hexagonal WZnN2 in P6_3/mmc; PET-OMat-S (machine-learned potential); incompressibility 278 GPa